Compound & System & Method & Remark & Result \\
\hline
removal of SH from gaseous Sb(SH)$_{2}$ to leave Sb(SH) & - & r2SCAN-D4//ωB97X-D3(BJ) & not checked against measurements & bond dissociation energy at 0 K 2.45 eV \\
L12 Al$_{3}$Sc Σ5 (310)[001] symmetric tilt boundary with S replacing Sc & solute coverage 0.95 atoms/nm² & r2SCAN meta-GGA & not checked against measurements & segregation energy from the same sort of site in bulk Al3Sc (negative if bound) (most stable site) -1.74 eV \\
amorphous SiO2 with 4.1 OH per nm² & reaction O-[C3H9Si]* + Hf(MeCp)2Me2 → O-Hf(MeCp)2Me* + [C3H9Si]Me (Hf(MeCp)2Me2 = dimethylbis(methylcyclopentadienyl)hafnium) at a full inhibitor layer of (dimethylamino)trimethylsilane (bound by SiMe3(NMe2) + H* → SiC3H9* + C2H7N; 2.8 per nm²), 1.45 nm² cell, gas at 10 Pa & transition-state theory on rev-vdW-DF2//r2SCAN+rVV10 & not checked against measurements; a higher saddle may lie on the way; one patch of a glass that a learned potential made; the slab has a lower form; with estimated vibrations & log10 of the rate constant of the reaction from the adsorbed state in s⁻¹ (250 °C) -18.2 \\
amorphous silicon oxycarbide with 9% C and no H (modelled as Si42C10O64) & one NO molecule, at one cell's lowest site, centred 3.09 Å from the nearest atom of the undisturbed glass, closest contact N to O 2.90 Å & PBE0-D3(BJ) on r2SCAN+rVV10 geometries & not checked against measurements; the glass is a bond-switching model; the search can miss sites where the gas takes an electron or reacts & solution energy (from the free gas, negative if bound) -0.33 eV \\
zinc-blende SiGe & germanium interstitial, an ordered alloy, charge 0, atom: Si with 4 Ge at 2.38 to 2.57 Å and 3 Si at 2.89 to 2.93 Å, part of the defect & r2SCAN ΔSCF & such values missed their lab check; metastable, as the same atoms form a lower defect; one k-point can split like atoms by about 0.3 eV; the frozen core may make Si's shifts 10 to 20% too large & core-level Si 2p binding-energy shift (relative to the perfect crystal) -0.21 eV; initial-state part of the Si 2p shift (relative to the perfect crystal) -0.06 eV; final-state (screening) part of the Si 2p shift (relative to the perfect crystal) -0.15 eV \\
H-transfer step from adsorbed RuO(OH) to the Ru(10$\bar{1}$1) surface, RuO(OH)* → RuO$_{2}$* + H* & - & r2SCAN+rVV10//rev-vdW-DF2 & the same calculation in rev-vdW-DF2 missed its lab check & activation barrier from the adsorbed reactant 1.00 eV \\
3-atom tungsten cluster adsorbed on the (2×1)-reconstructed Si(100) surface passivated by one NH$_{2}$ and one H per dimer, with all NH$_{2}$ aligned on one side of the row & minimum-energy geometry found, adsorbate–surface reaction allowed & rev-vdW-DF2 & the same calculation in r2SCAN+rVV10 missed its lab check; an atom lies within the surface; includes the cost of raising sunken adatoms to the surface; it reacts with the surface, and a lower structure may well be missing & binding energy per atom against isolated adatoms (positive if bound) 1.36 eV \\
amorphous Ga-Zn mixed oxide with a molar Ga-to-Zn ratio of 1:1 & Ga atom (bonded to 4 O; 3.80 Å from the defect) at an O vacancy holding two H (charge 0; as two H on metals; the missing O was bonded to 2 Ga and 1 Zn; nearest metals Ga at 1.8 Å, Zn at 1.9 Å, Ga at 2.2 Å, Zn at 3.2 Å and Ga at 3.2 Å) & r2SCAN meta-GGA & not checked against measurements; a learned potential made the glass; with the core hole its sign may differ & initial-state Ga 1s binding-energy shift (relative to its element's mean in the defect-free film) 0.04 eV; initial-state Ga 1s binding-energy shift (relative to the same atom without the defect) -0.04 eV \\
gaseous SiFCl3 & name: trichlorofluorosilane & ωB97M-V without VV10//ωB97X-D3(BJ) & - & dipole moment 0.56 D; mean static electronic polarizability 9.38 Å³ \\
a-InGaZnO$_{4}$ cooled at a rate of 3 × 10¹² K/s & Ga atom (bonded to 5 O at 1.85 to 2.22 Å), pristine structure from quench run 2 & r2SCAN with semicore states & such values missed their lab check; a learned potential made the glass & quadrupole coupling C_Q of ⁷¹Ga -19.4 MHz \\
bare α-Al2O3(0001) & Ge atom (in Cl3Ge; bonded to 3 Cl, and to O of the surface) of reacted GeCl4 (split into Cl3Ge (on Al and O) and Cl (on Al)), coverage 0.73 per nm² & PBEsol ΔSCF on r2SCAN+rVV10 geometries & not checked against measurements; a 3p hole stands in for the 3d one; other products may be lower; less sure, as electrons probably drifted into a level that the hole pulls down & core-level Ge 3d5/2 binding-energy shift (relative to Ge bonded to 4 Cl in gaseous GeCl4) -1.32 eV \\
bare Cu(111) & ordered monolayer of the phosphonic acid C11H26NO3P (R-PO(OH)2 → RPO3H* + ½ H2, R = 11-aminoundecyl), 4.55 molecules per nm², 1 per cell & r2SCAN+rVV10 on rev-vdW-DF2 geometries & this kind of calculation missed its lab check; such changes were mostly too negative & change in work function on coating -0.54 eV \\
oxidative attack of the HO$_{2}$⁻ ion in water on the Si–Si bond of SiHF-Si at a (100)-type edge of the hydrogen-terminated Si10 cage model of silicon & 3 extra explicit H2O, [etchant] = 1 M, multistep oxidation pathway & ωB97M-V/SMD//B3LYP-D4 & this method missed its lab check; no saddle was found, so a constrained structure stands in for it & Gibbs energy of the first transition state relative to the separated reactants (Si-O forms, 25 °C) 22.3 kJ/mol \\
clean a-HfO$_{2}$ & etch step *HfBr2 + HBr(g) → *HfBr2-Br + H (on 1 O) (HBr splitting its H-Br bond; once the site has reacted with 2 HBr), 1.19 nm² supercell & RPBE//r2SCAN+rVV10 & not checked against measurements; a barrierless path may exist; a higher saddle may lie on the way; one patch of a glass that a learned potential made & activation barrier (from an intermediate) 1.36 eV; transition-state energy (relative to the separated reactants) 0.26 eV \\
gaseous GeH2Me2 & name: dimethylgermane & ωB97M-V//ωB97X-D3(BJ) & not checked against measurements & vertical ionization energy 10.70 eV; adiabatic ionization energy 9.60 eV \\
HfFCl + F⁺ + 2e⁻ channel in the electron ionization of gas-phase HfF$_{2}$Cl & - & PBE0-D3(BJ)//ωB97X-D3(BJ) & not checked against measurements & thermochemical threshold energy at 0 K 24.20 eV \\
amorphous InGaZnO_x (In/Ga/Zn molar ratio 1/4/1) & O atom (bonded to 3 Ga; 2.95 Å from the defect) at interstitial H (charge +1; as a hydroxyl; nearest metals Ga at 2.5 Å, Ga at 2.5 Å, Ga at 2.7 Å, Ga at 2.7 Å and Ga at 2.8 Å) & LAK on r2SCAN geometries & such values missed their lab check; a learned potential made the glass & quadrupole coupling C_Q of ¹⁷O 4.18 MHz \\
gaseous HfOBr2 & name: dibromooxohafnium & ωB97M-V//ωB97X-D3(BJ) & not checked against measurements & vertical ionization energy 10.86 eV; adiabatic ionization energy 10.21 eV; vertical electron affinity 2.08 eV; adiabatic electron affinity 2.15 eV; anion vertical detachment energy 2.31 eV \\
(301)[010] symmetric tilt boundary of C11b-WSi$_{2}$ & - & r2SCAN meta-GGA & not checked against measurements & work of separation 3.79 J/m² \\
clean molybdenum (110) surface & triethylaluminium adsorbed on a full inhibitor layer of (dimethylamino)trimethylsilane (bound by SiMe3(NMe2) → SiC5H14N* + ½ H2; 2.0 per nm²), surface cell area 1.54 nm² & transition-state theory on rev-vdW-DF2//r2SCAN+rVV10 & not checked against measurements; the inhibitors move aside, over an unknown barrier; with estimated vibrations & Arrhenius activation energy of molecular desorption (250 °C) 1.19 eV; log10 of the rate constant of molecular desorption in s⁻¹ (150 °C) 5.7; log10 of the rate constant of molecular desorption in s⁻¹ (250 °C) 8.5; log10 of the rate constant of molecular desorption in s⁻¹ (350 °C) 10.3 \\
reactant-side complex on the gas-phase abstraction pathway from RhCl(PF3)2 + H to Rh(PF3)2 + HCl & doublet spin state & ωB97X-D3(BJ) & - & entropy at 298 K and 1 bar relative to the separated reactants -92.4 J/(mol K); Rh-H distance (additional bond between the two reactants) 1.56 Å; Rh-H Mayer bond order (additional bond between the two reactants) 0.80; total Hirshfeld charge on the first reactant's atoms 0.06 e; net spin population on the first reactant's atoms 1.01 \\
gas-phase dissociative electron attachment e⁻ + SnMeI → SnMe + I⁻ & - & CCSD(T)//ωB97X-D3(BJ) & not checked against measurements & thermochemical threshold energy at 0 K -0.19 eV \\
adsorbed NH$_{3}$ + adsorbed I → adsorbed NH$_{2}$ + adsorbed HI on Si-terminated CoSi$_{2}$(111) & - & r2SCAN+rVV10//rev-vdW-DF2 & the same calculation in rev-vdW-DF2 missed its lab check & activation barrier from the separately adsorbed reactants 1.71 eV \\
reaction SiH3OCH(CH2N(CH3)2)(CH3)* → dmap* + SiH3* on Ni/Si-terminated NiSi(010) (axes b < a < c) & dmap: 1-dimethylamino-2-propoxide & harmonic transition-state theory on r2SCAN+rVV10//rev-vdW-DF2 & the same calculation in rev-vdW-DF2 missed its lab check on barriers; a pose with a barely broken bond is lower; the saddle has no imaginary mode on a rigid slab; the barrier may be too low, as DFT didn't follow the whole path; it probably has a faster way to split & log10 of the backward rate constant in s⁻¹ (300 °C, per site at unit coverages) 4.0 \\
AlH$_{3}$ adsorbate on W(110) & - & r2SCAN+rVV10//rev-vdW-DF2 & the same calculation in rev-vdW-DF2 missed its lab check on binding energies & harmonic free energy of adsorption at 10 Pa (200 °C) -2.76 eV; harmonic free energy of adsorption at 10 Pa (300 °C) -2.52 eV; harmonic free energy of adsorption at 10 Pa (400 °C) -2.29 eV \\
polar Pca2₁ orthorhombic ZrO$_{2}$ & coherently strained (011) film, -2% biaxial, single ferroelectric domain, 1-axis long, 3-axis parallel to the fluorite-referenced polarization & DFT (PBEsol) & not checked against measurements & piezoelectric constant e33 -1.72 C/m²; piezoelectric constant e31 -0.95 C/m²; piezoelectric constant e32 -1.62 C/m²; piezoelectric constant e15 -0.08 C/m²; piezoelectric constant e24 0.91 C/m² \\
amorphous InGaZnO_x (In/Ga/Zn molar ratio 1/3/6) & Zn atom (bonded to 4 O; 3.79 Å from the defect) at an O vacancy (charge 0; the missing O was bonded to 1 Ga and 3 Zn; nearest metals Zn at 1.4 Å, Zn at 1.6 Å, Zn at 2.0 Å, Ga at 2.5 Å and Zn at 2.9 Å) & LAK on r2SCAN geometries & such values missed their lab check; a learned potential made the glass & quadrupole coupling C_Q of ⁶⁷Zn 38.3 MHz \\
reaction NbH3Cp2* → NbH3(Cp)* + (Cp)* on Si-terminated NbSi2(10-12) & - & r2SCAN+rVV10//rev-vdW-DF2 & this method puts whole depositions too far uphill; the surface itself rearranges & reaction energy (each species adsorbed separately) -1.52 eV \\
neutral Zr atom interacting with a neutral Xe atom in vacuum & best candidate found for the electronic ground state & scalar-relativistic r2SCAN & - & highest occupied orbital energy (1.4 Å apart) -3.55 eV; highest occupied orbital energy (1.5 Å apart) -3.77 eV; highest occupied orbital energy (1.6 Å apart) -3.29 eV; highest occupied orbital energy (1.8 Å apart) -3.08 eV; highest occupied orbital energy (2 Å apart) -3.17 eV; highest occupied orbital energy (2.2 Å apart) -2.87 eV \\
clean cobalt (0001) surface & bis(cyclopentadienyl)cobalt adsorbed on a full inhibitor layer of aniline (bound by aniline → C6H6N* + ½ H2; 2.0 per nm²), less one molecule per cell,, surface cell area 1.47 nm² & rev-vdW-DF2//r2SCAN+rVV10 & not checked against measurements & molecular adsorption energy (negative if bound) -1.03 eV \\
gaseous SbH2(SiMe3) & name: dihydrido(trimethylsilyl)antimony & ωB97M-V//ωB97X-D3(BJ) & - & change in the cation's energy on relaxing from the neutral's geometry -0.66 eV \\
gas-phase ion-pair formation e⁻ + HfH(vinyl)3 → Hf(vinyl)3⁺ + H⁻ + e⁻ & - & PBE0-D3(BJ)//ωB97X-D3(BJ) & not checked against measurements & thermochemical threshold energy at 0 K 8.29 eV \\